r²SCAN run on Sn substituting for Zr in amorphous Zr₄₁Si₁₁N₄₈, unweighted average over sites (remark: not checked against measurements; a learned potential made the glass; some hops end in hardly any well; sites were chosen for an easy hop of the host's atom) finished: jump barrier into an adjacent zirconium vacancy = 1.00 eV
RPBE on r2SCAN geometries run on Ga substituting for Zr in amorphous Zr₄₁Si₁₁N₄₈, unweighted average over sites (remark: not checked against measurements; a learned potential made the glass; sites were chosen for an easy hop of the host's atom) finished: jump barrier into an adjacent zirconium vacancy = 0.70 eV
r²SCAN run on Pt substituting for Zr in amorphous Zr₄₁Si₁₁N₄₈, unweighted average over sites (remark: not checked against measurements; a learned potential made the glass; some hops don't start from their lowest state; sites were chosen for an easy hop of the host's atom) finished: jump barrier into an adjacent zirconium vacancy = 0.63 eV
PBEsol on r2SCAN geometries run on Ge substituting for Zr in amorphous Ni₅₀Zr₅₀, unweighted average over sites (remark: not checked against measurements; a learned potential made the glass; only 1 site gave a value; sites were chosen for an easy hop of the host's atom) finished: jump barrier into an adjacent zirconium vacancy = 0.31 eV